Computed values

| Compound | Symmetry | Case | Method | Remark | Result |
|---|---|---|---|---|---|
| HF2⁻-induced B–O cleavage of the anionic cluster [B(OH)F2-OSiH3]⁻ (a borosilicate glass model) in water | - | 3 further explicit waters, etchant at 1 mol/L, an alternative to the lowest path found, dissociative path | DLPNO-CCSD(T)/CBS//B3LYP-D4 plus ωB97M-V/SMD solvation | this method missed its lab check; continuum solvation is poor at so high a charge | Gibbs energy barrier at 25 °C (largest rise from the reactants or any minimum reached first) 106.9 kJ/mol |
| clean (110) surface of GaAs | - | O atom (bonded to C, and to Ga of the surface) of intact adsorbed acetic acid, surface coverage 0.74 nm⁻² | PBEsol ΔSCF on r2SCAN+rVV10 geometries | not checked against measurements; less sure, as electrons probably drifted into a level that the hole pulls down | core-level O 1s binding-energy shift (relative to O bonded to C in gaseous AcOH) -0.41 eV |
| single interstitial W atom in a-Cu50Ta50 | - | atom relaxed after insertion at the largest voids, unweighted mean over sites | RPBE on r2SCAN geometries | the same calculation in r2SCAN missed its lab check; a learned potential made the glass; single hops understate the barrier to diffusion | barrier of the easiest single hop 1.15 eV |
| bixbyite indium(III) oxide | No. 206 | K replacing In, In site with S6 symmetry, charge state -2, free-carrier scattering neglected, defect concentration 1 × 10²⁰ cm⁻³ | r2SCAN + T-matrix and Boltzmann transport | this method missed its lab check on dopants that give free carriers; the defect's scattering is probably a little low; rough, as an atom is too loosely held to be harmonic | reduction of the lattice thermal conductivity at 300 K 13 %; added thermal resistivity at 300 K 11 m K/kW |
| third transition state for cleavage of the Si–Ge bond in the SiGe cluster model Si(GeH3)F2-GeH3 by OH⁻ in aqueous solution | - | 3 further explicit waters, etchant at 1 mol/L, associative path; at this point: H transfer | B3LYP-D4/C-PCM | - | Si-Ge distance (bond to the leaving group) 4.279 Å; magnitude of the imaginary frequency 844 cm-1 |
| interstitial H in amorphous Ga-Zn oxide (Ga:Zn = 2:1) | - | 168-atom sample no. 6, Fermi level at the conduction band minimum, against ½H2 | DD-PBE0 | a learned potential made the glass; the activation energy is too high, to judge by measurements | lowest formation energy plus long-range migration barrier (charge +1) 1.73 eV |
| magnesium oxide | - | Al–H defect pair (Al_Mg–H_i), lowest-energy structure taken separately for each charge | r2SCAN | the pair may not be bound; not checked against measurements | transition level above valence band (+2/0) 3.50 eV; pressure coefficient of the transition level's height above the valence band (+2/0) 11 meV/GPa; pressure coefficient of the transition level's depth below the conduction band (+2/0) 50 meV/GPa |
| isolated neutral Cr–Zr atom pair | - | lowest electronic state found, relative to the separated-atom limit | scalar-relativistic MP2 | not checked against measurements | interaction energy (0.35 Å apart) 4393.5 eV; interaction energy (0.4 Å apart) 3035.8 eV; interaction energy (0.45 Å apart) 2178.2 eV; interaction energy (0.5 Å apart) 1597.3 eV; interaction energy (0.6 Å apart) 901.5 eV; interaction energy (0.7 Å apart) 524.0 eV |
| clean ruthenium (0001) surface | - | reaction HfCpCl3 → Hf(C5H5)Cl2* + Cl* (HfCpCl3 = trichloro(cyclopentadienyl)hafnium), 1.01 nm² surface unit cell, gas-phase pressure of 10 Pa | transition-state theory on optB88-vdW//r2SCAN+rVV10 | r2SCAN+rVV10 missed its lab check on sticking probabilities; the adsorbed molecule has a nearly broken bond; the product can fall back, so it assumes a further step that takes 1 s | log10 of the net rate per site in s⁻¹, ignoring competing reactions (150 °C) -3.8; log10 of the net rate per site in s⁻¹, ignoring competing reactions (250 °C) -3.0; log10 of the net rate per site in s⁻¹, ignoring competing reactions (350 °C) -2.4; log10 of the net rate per site in s⁻¹, ignoring competing reactions (450 °C) -2.1 |
| a-InGaZnO4 at a low density of 4.75 g/cm³ | - | Ga atom (neighbours O at 1.92, 1.94, 1.99 and 1.99 Å; H at 1.66 Å; nearest metal Zn at 2.71 Å; 1.66 Å from the defect) at an O vacancy holding one H (charge -1; as H on metal; the missing O was bonded to 1 In, 1 Ga and 2 Zn; nearest metals Zn at 1.7 Å, Ga at 2.0 Å, Zn at 2.3 Å, In at 2.5 Å and Zn at 3.2 Å) | r2SCAN ΔSCF | not checked against measurements; a learned potential made the glass; it may ionize in a larger cell; metals trap two of the electrons, and in HSE06 such forms are almost never as stable as charge +1; without the cell's charged background, about 0.2 eV higher per unit of positive charge | core-level Ga 2p binding-energy shift (relative to its element's mean in the defect-free film) -0.17 eV |
| amorphous Si3N4 with surface densities of 4.3 NH2 and 4.3 NH per nm² | - | tris(tert-butoxy)(hydroxy)silane adsorbed, 1.16 nm² surface unit cell, gas-phase pressure of 10 Pa | transition-state theory on rev-vdW-DF2//r2SCAN+rVV10 | not checked against measurements; crowded by its periodic images; one patch of a glass that a learned potential made; the slab has a lower form | log10 of the equilibrium fractional coverage by the intact molecule, ignoring reactions (250 °C) -3.7 |
| an extra In atom in amorphous Si2N2O | - | charge 0, mean over cells' lowest sites | r2SCAN | not checked against measurements; a learned potential made the glass; charge or spin leaves the guest in some cells; the guest binds to a flaw of the glass in some cells | solution energy (against bulk In) 1.80 eV; solution energy (against a free In atom) -0.59 eV |
| polar orthorhombic (Pca21) HfO2 with Fe on 6.25% of the cation sites and compensating vacancies on 1.56% of the O sites | - | stress-free, one quasi-random Hf30Fe2O63 cell | LDA | not checked against measurements | lattice constant a 5.170 Å; lattice constant b 4.969 Å; lattice constant c 5.001 Å |
| wurtzite AlN with 8.33% Gd on the cation sublattice | - | (0001) film, equibiaxial strain +1%, one SQS realization (Al44Gd4N48), single polarization domain | PBEsol | not checked against measurements | elastic constant C11 318 GPa; elastic constant C12 124 GPa; elastic constant C13 111 GPa; elastic constant C33 284 GPa; elastic constant C44 102 GPa |
| 3-layer stack of WSi2N4 in AbBcBbA CaAbAaC AbBcBbA stacking | - | site order: bottom to top, uppercase = anion | rev-vdW-DF2 | not checked against measurements | valence band maximum relative to the vacuum above -5.185 eV; conduction band minimum relative to the vacuum above -3.276 eV |
| the gas-phase reaction Mn(CF3)(CO)5 → Mn(CF3)(CO)4 + CO | - | - | CCSD(T)//PBE0-D3(BJ) | - | bond dissociation enthalpy at 298 K 150.9 kJ/mol |
| heavily tungsten-doped β-Ga2O3 (C2/m) with dopants occupying 4.17% of the gallium sites (1.6×10²¹ atoms/cm³) | - | neutral dopant in a periodic supercell, site coordinated by 6 O, undoped r2SCAN lattice parameters, C_s site symmetry, without SOC | r2SCAN | not checked against measurements; dopant states pin the Fermi level, so the carrier count is an estimate | Fermi level above the conduction band edge (undoped host with as many electrons in rigid bands) 0.419 eV; density of states at the Fermi level (undoped host with as many electrons in rigid bands) 7.6e+20 per eV per cm³ |
| product complex of the gas-phase silylation Pt(acac)2 + SiH4 → Pt(SiH3)(acac) + Hacac | - | singlet; Hacac: acetylacetone (enol), acac: acetylacetonate | ωB97X-D3(BJ) | - | entropy at 298 K and 1 bar relative to the separated reactants -115.1 J/(mol K); Pt-H distance (additional bond between the two reactants) 2.03 Å; Pt-H Mayer bond order (additional bond between the two reactants) 0.30; total Hirshfeld charge on the first reactant's atoms 0.09 e |
| uncovered TiN(100) vs. amorphous Si3N4 functionalized with NH2 at 4.3/nm² and NH at 4.3/nm² | - | initial uptake of bis(ethylcyclopentadienyl)ruthenium after the inhibitor thiophene (100 Pa; a full layer wherever it stays), 10 Pa precursor partial pressure | transition-state theory on rev-vdW-DF2//r2SCAN+rVV10 (no better than guessing on published processes) | this method missed its lab check on sticking probabilities; first steps on ideal surfaces, not a film's selectivity; one patch of a glass that a learned potential made; the limits are for a further step that takes 1 s or no time; the slab has a lower form; this approach missed its lab check on selectivity | lower limit of log10 of the uptake rate on TiN(100) over that on Si3N4 (150 °C) 14.8; lower limit of log10 of the uptake rate on TiN(100) over that on Si3N4 (250 °C) 12.1; lower limit of log10 of the uptake rate on TiN(100) over that on Si3N4 (350 °C) 10.2; upper limit of log10 of the uptake rate on TiN(100) over that on Si3N4 (150 °C) 18.7; upper limit of log10 of the uptake rate on TiN(100) over that on Si3N4 (250 °C) 15.2; upper limit of log10 of the uptake rate on TiN(100) over that on Si3N4 (350 °C) 12.9 |
| Pt(MeCp)Me3 adsorbed on hydroxylated α-Al2O3(0001), with 15.3 bridging OH per nm² | - | undissociated, 0.73 molecules/nm² | RPBE-D3//r2SCAN+rVV10 | not checked against measurements | adsorption energy (negative if bound) -0.84 eV |
| substitutional defect Re_W in an unsupported 2H-WSe2 sheet one monolayer thick | - | - | r2SCAN+rVV10 | a lower bound, as the guest's own compounds aren't counted; not checked against measurements | formation energy when neutral (W-rich, with Re from hcp Re) 1.55 eV; formation energy when neutral (Se-rich, with Re from hcp Re) -0.07 eV |
| amorphous phase of Al2SiO5 | - | one N2 molecule, guest in the most stable position of one cell, its centre 2.49 Å from the nearest atom of the empty glass, nearest guest–host pair N–O at 2.60 Å | r2SCAN on r2SCAN+rVV10 geometries | not checked against measurements; a learned potential made the glass; bonds of the glass change; counted from a lower form of the glass | solution energy (from the free gas, negative if bound) 0.84 eV |
| BHI2* on Mo(321) | - | - | detailed balance with unit sticking on rev-vdW-DF2 | this method missed its lab check on binding energies; some starts fell apart, so it may be short-lived | log10 of the desorption rate constant in s⁻¹ (200 °C) 2.6; log10 of the desorption rate constant in s⁻¹ (300 °C) 5.0; log10 of the desorption rate constant in s⁻¹ (400 °C) 6.7 |
| gaseous Ge(SiH3)3 | - | name: tris(silyl)germanium | ωB97X-D3(BJ) | - | zero-point energy 2.064 eV |
| gaseous AlFCl | - | name: chlorofluoroaluminium | B2GP-PLYP-D3(BJ)//ωB97X-D3(BJ) | not checked against measurements | vertical ionization energy 9.15 eV; vertical electron affinity 1.68 eV; adiabatic electron affinity 2.09 eV; anion vertical detachment energy 2.55 eV |
| OsAl | Pm-3m | C migration by the interstitial mechanism | r2SCAN+rVV10 + harmonic transition-state theory on rescaled r2SCAN geometries and vibrations | not checked against measurements | log10 of the diffusivity in m²/s (100 °C) -31.0; log10 of the diffusivity in m²/s (400 °C) -20.0; log10 of the diffusivity in m²/s (800 °C) -14.9; activation energy of diffusion (Arrhenius slope at 400 °C) 1.82 eV; log10 of the diffusion prefactor D0 in m²/s (400 °C) -6.4 |
| hexagonal beryllium | No. 194 | cleavage on the (01-12) plane, fracture between adjacent planes of atoms initially 0.44 Å apart | PBEsol on rescaled r2SCAN geometries | not checked against measurements | relaxed work of separation (both faces together, in the 1×1 cell) 4.88 J/m²; rigid work of separation (both faces together, unrelaxed) 5.08 J/m²; peak traction (in rigid separation, estimated at r2SCAN's peak opening) 39.1 GPa |
| 4H-silicon carbide | - | Au replacing Si, 4H crystal, h site of the Si sublattice, uncharged defects, spin 2S = 3, n_def = 1×10²⁰ cm⁻³, mean over all directions | r2SCAN + T-matrix and Boltzmann transport | this method missed its lab check; leaves out scattering by the defect's spin or reorientation | reduction of the lattice thermal conductivity at 300 K 68 %; added thermal resistivity at 300 K 4.9 m K/kW |
| gas-phase dissociative electron attachment e⁻ + ZrPhCl3 → ZrPhCl2⁻ + Cl | - | - | ωB97M-V//ωB97X-D3(BJ) | not checked against measurements; a ground state's spin is unsure | thermochemical threshold energy at 0 K 3.79 eV |
| sinoite (disilicon dinitride oxide) | - | Au replacing Si | r2SCAN with HSE06 band edges | such peaks were too low in GaN | emission peak if radiative (hole capture at charge -2) 2.69 eV |
| wurtzite ZnO | P63mc | N on O's site next to a vacancy of Zn, in its lowest form at each charge | r2SCAN | not checked against measurements | lowest principal value of the elastic dipole (positive if it expands the crystal) (charge -2, Fermi level at the valence band top) -0.6 eV; middle principal value of the elastic dipole (positive if it expands the crystal) (charge -2, Fermi level at the valence band top) 1.5 eV; highest principal value of the elastic dipole (positive if it expands the crystal) (charge -2, Fermi level at the valence band top) 1.7 eV |
| the gas-phase dissociative ionization e⁻ + GeH3(SH) → GeH2(SH)⁺ + H + 2 e⁻ | - | - | CCSD(T)//ωB97X-D3(BJ) | not checked against measurements | thermochemical threshold energy at 0 K 10.82 eV |